Calculated properties

crystal; symmetry; case; functional; remark; result
gas-phase reaction ZnH(OEt) → Zn + EtOH; -; -; ωB97M-V//PBE0-D3(BJ); not checked against measurements; "ΔrH(298 K) 23.5 kJ/mol; reaction free energy at 298 K and 1 bar -7 kJ/mol; reaction free energy at 500 K and 1 bar -28 kJ/mol; reaction free energy at 700 K and 1 bar -50 kJ/mol"
rutile tin dioxide; -; Al substituting for Sn, charge +1, spin 1, about C1 symmetry, nucleus: O with 1 Al at 2.09 Å and 2 Sn at 2.21 to 2.23 Å, with the most spin, mean of 2 alike; r2SCAN on HSE06 geometries; -; "CQ(¹⁷O) -10.5 MHz; N↑ − N↓ in the atom's Voronoi cell 0.775 electrons"
diamond cubic Si; Fd-3m; S on Si's site, charge +2, no free-carrier scattering, 1e20 defects/cm³; r2SCAN + T-matrix and Boltzmann transport; this method missed its lab check on dopants that give free carriers; "kL (T = 200 K) 204 W/m·K; kL (T = 400 K) 91.2 W/m·K; kL (T = 600 K) 59.2 W/m·K"
monoclinic IGZO (InGaZnO4); P2/m; O self-interstitial, cation-ordered structure, lowest-energy configuration for each charge state; HSE06; not checked against measurements; "relaxation volume of the defect with charge 0 10.6 Å^3; formation energy sensitivity to equibiaxial tensile strain in the (001) plane for the defect with charge 0, ∂E_form/∂ε -26 meV/%; formation energy change per unit tensile strain under [100] uniaxial stress, defect charge 0 -35 meV/%"
gaseous AlMeBr; -; name: bromo(methyl)aluminium; ωB97M-V//ωB97X-D3(BJ); -; "weight of Al-centered 3s orbitals in the vertical-ionization hole orbital 35 %; weight of Al-centered 3p orbitals in the vertical-ionization hole orbital 28 %; weight of Br-centered 4p orbitals in the vertical-ionization hole orbital 13 %; weight of C-centered 2p orbitals in the vertical-ionization hole orbital 12 %; portion of the vertically ionised orbital falling outside the shells occupied in the free atoms 7 %; hole-orbital RMS radius (vertical ionisation) 1.9 Å"
silver–tantalum neutral-atom pair in isolation; -; lowest-lying state found, central collision (b = 0), energy in the centre-of-mass frame; scalar-relativistic ωB97M-V; not checked against measurements; "r_min(E = 300 eV) 0.958 Å; r_min(E = 1000 eV) 0.726 Å; r_min(E = 3000 eV) 0.535 Å"
the reaction CH3C* → CH3* + C* on Si-terminated C54-TiSi2(111); -; -; RPBE//rev-vdW-DF2; -; activation barrier relative to the adsorbed reactant 1.24 eV
p(2×2) asymmetric-dimer structure of clean Si0.5Ge0.5(100); -; PCl3 adsorbed, 1.22 nm² supercell; transition-state theory on rev-vdW-DF2//r2SCAN+rVV10; "not checked against measurements; one random arrangement of the alloy"; "activation energy of non-dissociative desorption at 250 °C (Arrhenius) 0.75 eV; base-10 logarithm of the rate constant for desorption of the intact molecule in s⁻¹ at 150 °C 7.9; base-10 logarithm of the rate constant for desorption of the intact molecule in s⁻¹ at 250 °C 9.6; base-10 logarithm of the rate constant for desorption of the intact molecule in s⁻¹ at 350 °C 10.8; base-10 logarithm of the rate constant for desorption of the intact molecule in s⁻¹ at 450 °C 11.6"
Ga2O3 in the amorphous state; -; "O atom (bonded to 4 Ga; 3.73 Å from the defect) at interstitial H (charge +1; as a hydroxyl; nearest metals Ga at 2.2 Å, Ga at 2.3 Å, Ga at 2.6 Å, Ga at 2.9 Å and Ga at 2.9 Å)"; r²SCAN; "such values missed their lab check; a learned potential made the glass; includes a lasting rearrangement of the glass; the sign means little, as η is near 1"; "¹⁷O quadrupolar coupling constant C_Q -1.27 MHz; asymmetry parameter of the nuclear quadrupole interaction 0.99"
monoclinic (P21/c) ZrO2 with Ti on 37.5% of the cation sites; -; stress-free, one quasi-random Zr20Ti12O64 cell; HSE06; -; "⟨ε^S⟩, static relative permittivity 24.3; smallest principal component of the clamped static dielectric tensor 18.2; median principal value of the static relative permittivity tensor, constant strain 24.2; highest principal static k value at fixed strain 30.4"
methylated amorphous SiO2 (a model of SiOCH), with 2.8 Si-CH3 and 1.4 OH per nm²; -; "reaction Ru(tmm)(CO)3 → Ru(tmm)(CO)2* + CO (Ru(tmm)(CO)3 = tricarbonyl(trimethylenemethane)ruthenium) at a full inhibitor layer of butanoic acid (bound by nPrCOOH + OH* → C4H7O2* + H2O; 0.7 per nm²), 1.45 nm² cell"; r2SCAN+rVV10; "an unconfirmed saddle; one patch of a glass that a learned potential made; the slab may have a lower form"; "transition-state Bader charge of the reacting O atom -1.67 e; transition-state Bader charge of the reacting Ru atom 0.87 e; transition-state Bader charge of the reacting C atom 1.14 e"
Ru(0001) surface covered by disordered RuO2 with 3.8 OH/nm² (Ru native-oxide model); -; "MoCl5 adsorbed on a full inhibitor layer of bis(dimethylamino)dimethylsilane (bound by SiMe2(NMe2)2 + H* → SiC4H12N* + C2H7N; 1.9 per nm²), less one molecule per cell,, supercell area 1.57 nm², p_gas = 10 Pa"; transition-state theory on rev-vdW-DF2//r2SCAN+rVV10; "not checked against measurements; its electronic state is in doubt; one patch of a glass that a learned potential made; with estimated vibrations"; base-10 logarithm of the equilibrium fractional coverage of the intact adsorbate at 400 °C, without reactions 0.0
the gas-phase dissociation ZnCl(iPr-amd)⁺ → Zn(iPr-amd) + Cl⁺; -; iPr-amd: N,N'-diisopropylacetamidinato; ωB97M-V//ωB97X-D3(BJ); not checked against measurements; fragmentation energy at 0 K 10.12 eV
W(100) with one W atom 4.6 Å below the surface replaced by Ru; -; -; r2SCAN+rVV10 on rescaled rev-vdW-DF2 geometries; the same calculation in rev-vdW-DF2 missed its lab check on pure metals; formation energy of substitutional Ru on the W site (referenced to the elemental solids) 0.62 eV
polar orthorhombic (Pca21) ZrO2 with Ti on 6.25% of the cation sites; -; stress-free, one quasi-random Zr30Ti2O64 cell; r2SCAN+rVV10; -; "ECN(Ti) 5.7; average bond length lav of Ti 2.005 Å; ECN(Zr) 6.7; average bond length lav of Zr 2.143 Å; ECN(O) 3.4; average bond length lav of O 2.132 Å"
GaI2 + I⁻ channel of DEA to gaseous GaI3; -; -; B2GP-PLYP-D3(BJ)//ωB97X-D3(BJ); not checked against measurements; 0 K thermochemical limit for the reaction -0.10 eV